Task: estimate the r2SCAN result for Sc3Ru3SiAs2 (P-62m, #189).
Answer: bulk modulus 169 GPa

Task: estimate the PBE result for hexagonal iron germanide.
Answer: energy of formation -0.13 eV/atom